First-principles data

When the Co_{Al} defect in kyanite-type Al2GeO5 (2i site at (0.04, 0.32, 0.3)) is calculated with r²SCAN with HSE06 band edges, the emission width at 300 K (electron capture at charge +1) is 0.62 eV.